DFT results

According to DD-PBE0 on HSE06 geometries, a Tc-on-Ti substitution in rutile TiO<sub>2</sub> (P4<sub>2</sub>/mnm, tetragonal) (charge -1, spin 1, about D2h symmetry, nucleus: Ti with 6 O at 1.93 to 1.99 Å, 3.58 Å from the atom with the most spin, mean of 4 alike) has a spin density integrated over the atom's Voronoi cell of 0.024 electrons.
According to r²SCAN on HSE06 geometries, a Tc-on-Si substitution in zinc blende SiGe (an ordered alloy, charge 0, spin 1/2, about D2d symmetry, nucleus: Si with 4 Ge at 2.40 to 2.41 Å, 3.93 Å from the atom with the most spin, mean of 8 alike) has a spin density integrated over the atom's Voronoi cell of 0.002 electrons.
At the DD-PBE0 on HSE06 geometries level, a complex of a substitutional Au dopant and a substitutional Te dopant in c-Si (charge +1, spin 1, about C3v symmetry, nucleus: Si with 4 Si at 2.34 to 2.36 Å, 3.86 Å from the atom with the most spin, mean of 6 alike) (remark: the ground state is unsure) shows a spin density integrated over the atom's Voronoi cell of 0.042 electrons.
At the HSE level, a complex of a C-on-As substitution and an As-site vacancy in cubic GaAs (charge +1, spin 1/2, about Cs symmetry, nucleus: Ga with 3 As at 2.44 to 2.45 Å, with the most spin) (remark: this charge is never the stable one) shows a spin density integrated over the atom's Voronoi cell of 0.378 electrons, an integrated s spin density inside the atomic PAW sphere of 0.045 electrons, a p-orbital spin population in the atom's PAW sphere of 0.160 electrons and a N<sub>d</sub>↑ − N<sub>d</sub>↓ in the atom's PAW sphere of 0.001 electrons.
At the DD-PBE0 on HSE06 geometries level, a W-on-Ga substitution in cubic GaP (charge +1, spin 1, about Td symmetry, nucleus: W with 4 P at 2.36 Å, part of the defect and with the most spin) shows a spin density integrated over the atom's Voronoi cell of 1.393 electrons.
At the PBEsol on HSE06 geometries level, Si on C's site next to interstitial C in 4H-SiC (P63mc) (4H polytype, charge +1, spin 1/2, on the quasi-cubic site of C, about Cs symmetry, nucleus: Si with 1 C at 1.90 Å and 4 Si at 2.18 to 2.33 Å, part of the defect, 1.9 Å from the atom with the most spin) (remark: this charge is never the stable one) shows a spin density integrated over the atom's Voronoi cell of 0.046 electrons.
According to DD-PBE0 on HSE06 geometries, Al on Sn's site next to Ga on Sn's site in rutile SnO2 (P42/mnm) (charge -1, spin 1/2, about Cs symmetry, nucleus: Sn with 6 O at 2.04 to 2.11 Å, 3.6 Å from the atom with the most spin) has a spin density integrated over the atom's Voronoi cell of 0.000 electrons.
According to PBEsol on HSE06 geometries, a complex of a F-on-O substitution and an Y-on-Hf substitution in HfZrO<sub>4</sub> (Pc, monoclinic) (polar orthorhombic phase, Hf and Zr in alternate (001) planes, charge -1, spin 1/2, on the O site with 1 Hf and 2 Zr at a mean 2.11 Å, about C1 symmetry, nucleus: Zr with 7 O at 2.07 to 2.21 Å, 3.31 Å from the atom with the most spin) (remark: this charge is never the stable one) has a spin density integrated over the atom's Voronoi cell of 0.125 electrons.